First-principles data

1. B<sub>6</sub>As<sub>5</sub>Sb (Pm): r2SCAN a 5.963 Å, b-axis lattice constant 3.439 Å, c 8.426 Å
2. NbCrGaC (P63mc): r2SCAN a 3.028 Å, c 12.84 Å
3. Hf<sub>2</sub>SnS<sub>4</sub>Se<sub>2</sub> (P3m1): r2SCAN+D3(BJ) a 3.686 Å, c 18.06 Å
4. Co<sub>8</sub>PdS<sub>8</sub> (I4/mmm), zinc dopant on a cobalt site, 1 in every 16 substituted: r2SCAN a 7.047 Å, c 9.965 Å, average distance from the dopant site to its 4 nearest neighbors 2.318 Å, change in average atomic volume 1.962 %